Computed values

crystal & system & functional & remark & result \\
\hline
the aqueous cleavage of the Si-C bond of SiF3-CH2SiH3 (a cluster model of SiC or SiCO) by OH⁻ & 3 further explicit waters, etchant at 1 mol/L, associative path & ωB97M-V/SMD//B3LYP-D4 & this method missed its lab check; no saddle was found, so a constrained structure stands in for it & free energy of TS1 (Si–O formation with H transfer) relative to the isolated reactants at 25 °C 35.5 kJ mol⁻¹ \\
aqueous-phase Si–O bond cleavage by H2O, aided by H$_{3}$PO$_{4}$, in the SiO_xN_y model cluster SiF$_{3}$-OSi(NH$_{2}$)$_{3}$ & 3 additional explicit water molecules, 1 M etchant, associative mechanism & ωB97M-V/SMD//B3LYP-D4 & this method missed its lab check; no saddle was found, so a constrained structure stands in for it & Gibbs free energy change at 25 °C from the separated reactants to transition state 1 (Si-O bond-forming step) 11.5 kJ mol⁻¹ \\
aqueous-phase water attack that breaks the Si-N bond of the Si oxynitride model cluster Si(NHSiH$_{3}$)(OSiH$_{3}$)(OH)-NHSiH$_{3}$ & associative route in pure H₂O, 3 explicit waters in addition to the reactants & ωB97M-V/C-PCM//B3LYP-D4 & this method missed its lab check; in ωB97M-V/SMD it lies below a neighboring minimum, so is no barrier from that side & Gibbs free energy of the first transition state (Si-O bond formation and 2 H transfers) relative to the separated reactants at 25 °C 93.7 kJ mol⁻¹; relative free energy of the second transition structure (H transfer) at 25 °C, with the sum of the isolated reactants set to zero 89.4 kJ mol⁻¹; ΔG‡ for Si-N bond cleavage via TS3 measured from the separated reactants at 25 °C 26.5 kJ mol⁻¹ \\
aqueous cleavage of the Si-Cl bond of Si(OSiH3)3-Cl (a cluster model of SiO2 with leftover Cl) by F⁻ & 3 additional explicit water molecules, 1 M etchant, associative mechanism & ωB97M-V/C-PCM//B3LYP-D4 & this method missed its lab check; in ωB97M-V/SMD it lies below a neighboring minimum, so is no barrier from that side & Gibbs free energy change at 25 °C from the separated reactants to transition state 1 (Si-F bond-forming step) 34.5 kJ mol⁻¹ \\
Si-H oxidation of Si(OH)F$_{2}$-H by H$_{2}$O$_{2}$(aq) & stepwise oxidative pathway, 1 M etchant, 3 added explicit waters & ωB97M-V/SMD//B3LYP-D4 & this method missed its lab check; in ωB97M-V/SMD it lies below a neighboring minimum, so is no barrier from that side & free energy of TS1 (Si–O formation with H transfer) relative to the isolated reactants at 25 °C 35.5 kJ mol⁻¹ \\
Si(OSiH$_{3}$)$_{3}$–OSiH$_{3}$ + H2O (aqueous Si–O cleavage, SiO$_{2}$ cluster model) & associative route in pure H₂O, 3 explicit waters in addition to the reactants & ωB97M-V/C-PCM//B3LYP-D4 & this method missed its lab check; in ωB97M-V/SMD it lies below a neighboring minimum, so is no barrier from that side & Gibbs free energy change at 25 °C from the separated reactants to transition state 1 (Si-O bond-forming step) 60.8 kJ mol⁻¹; relative free energy of the second transition structure (H transfer) at 25 °C, with the sum of the isolated reactants set to zero 90.6 kJ mol⁻¹; Gibbs free energy change from the isolated reactants to the third transition state (coupled Si-O cleavage and H transfer) at 25 °C 85.4 kJ mol⁻¹ \\
aqueous cleavage of the Si-O bond of Si(CH2Cl)(OH)2-OSiH3 (a cluster model of a low-k film or a silane's monolayer) by water (helped by H3PO4) & 3 additional explicit water molecules, 1 M etchant, associative mechanism & LC-ωPBE-D3(BJ)/SMD//B3LYP-D4 & this method missed its lab check; in ωB97M-V/SMD it lies below a neighboring minimum, so is no barrier from that side & free energy of TS1 (Si–O formation with H transfer) relative to the isolated reactants at 25 °C 82.1 kJ mol⁻¹; ΔG(separated reactants → TS2) for Si–O bond cleavage with transfer of hydrogen at 25 °C 87.0 kJ mol⁻¹ \\
the aqueous oxidation of the Si-Ge bond of Si(OSiH3)2(GeH3)-GeH3 (a cluster model of SiGe under its native oxide) by HO2⁻ & 3 further explicit waters, etchant at 1 mol/L, multistep oxidation & r2SCAN-D4/SMD//B3LYP-D4 & this method missed its lab check; no saddle was found, so a constrained structure stands in for it & Gibbs free energy change at 25 °C from the separated reactants to transition state 1 (Si-O bond-forming step) 32.7 kJ mol⁻¹ \\
the aqueous cleavage of the Ge-O bond of GeF3-OSiH3 (a cluster model of SiGe's oxide) by HF & 3 further explicit waters, etchant at 1 mol/L, associative path & ωB97M-V/C-PCM//B3LYP-D4 & this method missed its lab check; no saddle was found, so a constrained structure stands in for it; in ωB97M-V/SMD it lies below a neighboring minimum, so is no barrier from that side & Gibbs free energy change at 25 °C from the separated reactants to transition state 1 (Ge-O bond-forming step) 37.5 kJ mol⁻¹ \\
F⁻-mediated splitting of SiF$_{3}$-GeH$_{3}$ (SiGe model cluster) at its Si–Ge bond under aqueous conditions & 3 additional explicit water molecules, 1 M etchant, associative mechanism & PBE0-D3(BJ)/SMD//B3LYP-D4 & this method missed its lab check; no saddle was found, so a constrained structure stands in for it; in ωB97M-V/SMD it lies below a neighboring minimum, so is no barrier from that side & Gibbs free energy change at 25 °C from the separated reactants to transition state 1 (Si-F bond-forming step) 33.4 kJ mol⁻¹ \\
Si-Si bond oxidation by H$_{2}$O$_{2}$ in water (silicon cluster model Si(OH)$_{3}$-SiH$_{3}$) & stepwise oxidative pathway, 1 M etchant, 3 added explicit waters & ωB97M-V/SMD//B3LYP-D4 & this method missed its lab check; in ωB97M-V/SMD it lies below a neighboring minimum, so is no barrier from that side & free energy of TS1 (Si–O formation with H transfer) relative to the isolated reactants at 25 °C 71.9 kJ mol⁻¹; relative free energy of the second transition structure (H transfer) at 25 °C, with the sum of the isolated reactants set to zero 65.9 kJ mol⁻¹ \\
Ge–H bond rupture by F⁻(aq) in the Ge model cluster GeH(GeH$_{3}$)F–H & 3 additional explicit water molecules, 1 M etchant, associative mechanism & PBE0-D3(BJ)/SMD//B3LYP-D4 & this method missed its lab check; no saddle was found, so a constrained structure stands in for it; in ωB97M-V/SMD it lies below a neighboring minimum, so is no barrier from that side & Gibbs free energy change at 25 °C from the separated reactants to transition state 1 (Ge-F bond-forming step) 35.0 kJ mol⁻¹ \\